Computed values

## In5GaTe2Se4, sheet, -1.5% biaxial strain in its plane
LAK results
remark: doubtful
electron affinity: 3.82 eV

## BiSb5Se9, two-dimensional structure, uniaxial ΔL/L_0 = +2.4% along the in-plane direction orthogonal to a shortest lattice vector
HSE06@PBE results
electron affinity: 4.80 eV

## ScInSe2Te, two-dimensional structure
HSEsol results
remark: doubtful
electron affinity: 4.57 eV

## WMo3SSe7, sheet, +1% biaxial strain in its plane
DFT-r2SCAN results
remark: doubtful
electron affinity: 4.24 eV

## AlIn4GaS6, sheet
DFT-PBE results
remark: doubtful
electron affinity: 4.36 eV

## SnGeSSe, two-dimensional structure, strained +1% along both in-plane axes
DFT-PBEsol results
remark: doubtful
electron affinity: 3.91 eV

## WMoSe4, two-dimensional structure
DFT-PBE results
electron affinity: 5.03 eV

## SnGeSe2, two-dimensional structure
MS2 results
electron affinity: 3.98 eV

## PtSe2 (platinum diselenide), two-dimensional structure, constrained to the ZrSe2 lattice
PW91 results
electron affinity: 4.45 eV

## SnSSe, two-dimensional structure, uniaxial strain of -2.4% parallel to the shortest primitive vector
DFT-PBEsol results
remark: doubtful
electron affinity: 5.41 eV

## AlGaP2S6, sheet
DFT-r2SCAN results
electron affinity: 3.56 eV

## Mo2SSe3, two-dimensional structure, strained -1.5% along both in-plane axes
PBE0@PBE results
remark: doubtful
electron affinity: 3.27 eV

## Hf2ZrS4Se2, two-dimensional structure, uniaxial strain of +0.8% parallel to the shortest primitive vector
DFT-PBE results
electron affinity: 5.12 eV

## Al2SeS, two-dimensional structure, constrained to the Ga2SeS lattice
DFT-HSE06 results
electron affinity: 3.76 eV

## SnS2 (tin(IV) sulfide), two-dimensional structure, uniaxial strain of +2% parallel to the shortest primitive vector
PBEsol0 results
electron affinity: 4.83 eV

## BiSbSe3, two-dimensional structure
rev-vdW-DF2 results
remark: doubtful
electron affinity: 5.13 eV

## TaInPCl, two-dimensional structure
DFT (LDA) results
remark: doubtful
electron affinity: 4.30 eV

## Mn2PAsS6, sheet
DFT (LDA) results
remark: doubtful
electron affinity: 4.96 eV

## Ge4Te3Se, two-dimensional structure
HSEsol results
electron affinity: 3.38 eV

## Sb2Se3, sheet
revPBE+D3(BJ) results
electron affinity: 4.20 eV

## Ge2SSe, two-dimensional structure, strained +0.5% along both in-plane axes
DFT-PBEsol results
electron affinity: 3.38 eV

## Sb2S3, sheet, -1% biaxial strain in its plane
r2SCAN+D4 results
electron affinity: 4.65 eV

## Sn2ZrS6, two-dimensional structure, constrained to the Sn2GeS6 lattice
DFT-PBE results
electron affinity: 5.79 eV

## CrBr3, sheet, +1% biaxial strain in its plane
r2SCAN+rVV10 results
remark: doubtful
electron affinity: 4.96 eV